Calculated properties

## copper(III) fluoride (Im-3)
HSE06 results
calculated band gap: 3.67 eV